Calculated properties

cubic elpasolite LaNaCs₂Br₆ was studied in HSE06 hybrid DFT, where its total magnetic moment per atom equals 0.00 Bohr magnetons per atom.
WMnO₃F₃ (P1) was studied in r2SCAN+U, where its total magnetic moment per atom equals 0.00 Bohr magnetons per atom.
Within r2SCAN+U+rVV10, NiMn12Cl26 (P-3) (remark: the magnetic order is undecided) is found to have a total magnetic moment per atom of 1.49 Bohr magnetons per atom.
Within r2SCAN+rVV10, Mn₂O₃H₃I (P2₁/m) is found to have a total magnetic moment per atom of 0.00 Bohr magnetons per atom.
Ba₄XeF₁₄ (I4) was studied in HSE06 hybrid DFT, where its total magnetic moment per atom equals 0.00 Bohr magnetons per atom.
Cs3RbTe6 (Pm) was studied in r2SCAN meta-GGA, where its total magnetic moment per atom equals 0.00 Bohr magnetons per atom.
Within r2SCAN meta-GGA, CuLiS (Pnma) is found to have a total magnetic moment per atom of 0.00 Bohr magnetons per atom.
Within r2SCAN+rVV10, In₂Rh₃Li₂ (R3̄m) is found to have a total magnetic moment per atom of 0.00 Bohr magnetons per atom.
K2ThCl6 (P-3) was studied in r2SCAN+rVV10, where its total magnetic moment per atom equals 0.00 Bohr magnetons per atom.
Within DFT (PBE), PbTeO3 (P41) is found to have a total magnetic moment per atom of 0.00 Bohr magnetons per atom.
SnInNb₃Ta₃ (R3) was studied in DFT (PBE), where its total magnetic moment per atom equals 0.00 Bohr magnetons per atom.
Co₂V₃Si (Fd3̄m) was studied in r2SCAN meta-GGA (remark: the magnetic order is undecided), where its total magnetic moment per atom equals 0.67 Bohr magnetons per atom.